When the (010) surface plane of Ti2ZrGe [Cmcm, #63] is calculated with the study of adsorption in HSE06+D4 (starting from r²SCAN's structures), the energy of adsorption of hydrogen from D4-corrected HSE06 is -0.60 eV.
We ran r²SCAN on the (041) surface plane of Cu4LaSi2 [Cmmm, #65] and found that its E_surf is 1.22 J m⁻².
We ran r²SCAN on Hf12Sc4ON15 [Im-3m, #229] (NM calculation) and found that its V/N is 11.5 Å³ per atom.
When the (110) surface plane of Ni4TiSc3 [P4/mmm, #123] is calculated with the study of adsorption in HSE06 (starting from r²SCAN's structures), the E_ad of O using HSE06 is -2.474 eV.
When the (010) surface plane of Sn4La3 [Cmcm, #63] is calculated with r²SCAN (remark: on (010), nearest to La and Sn), the r2SCAN E_act for H2O_ads dissociation is 0.42 eV, the r2SCAN dissociative adsorption energy of H2O (adjacent fragments) is -1.29 eV and the r2SCAN saddle-point energy for H2O dissociation is -0.473 eV.
When the (201) surface plane of Pt2YSi [Pnma, #62] is calculated with r²SCAN, the E_surf is 1.48 J m⁻².
When the (201) surface plane of Co5Fe2Ti [Pbam, #55] is calculated with r²SCAN, the WF is 4.52 eV.
When BeAg2GeSe4 [I-4, #82] (pair: Be Ge) is calculated with a learned potential, in random cells that it relaxed and DFT didn't, the MLIP ordering energy (MLIP-relaxed cells, no DFT relaxation) is 52 meV atom⁻¹.
We ran r²SCAN+U on Sn7Fe8La8Ca8SbO48 [P1, #1] and found that its bulk modulus B is 167 GPa.
We ran r²SCAN+rVV10 on Ga2GeTe [P-4m2, #115] and found that its density is 5.40 g/cc and its crystal binding energy relative to isolated atoms is 3.36 eV/atom.
When the N_O defect in Sc3YO6 [Ia-3, #206] is calculated with the study of a defect (r²SCAN, against HSE06's band edges), the E_f(defect) at E_F = (E_V + E_C)/2 for the most favorable chemical potentials is 1.73 eV.
We ran rev-vdW-DF2 on the (0001) surface plane of Pt2Te3 [R-3m, #166] and found that its WF is 4.75 eV.